Calculated properties

When β-Ga2O3 (space group C2/m) doped with 6.3×10²⁰ cm⁻³ Mo substituting for 1.67% of the Ga (uncharged dopants in a regular array, each next to 6 oxygen atoms, r2SCAN lattice as before doping, SOC ignored) is calculated with r2SCAN meta-GGA (remark: not checked against measurements), the magnetic moment per dopant atom is 3 Bohr magnetons, the Mo local moment is 2.51 Bohr magnetons and the mag. moment on the atoms bonded to Mo is 0.12 Bohr magnetons.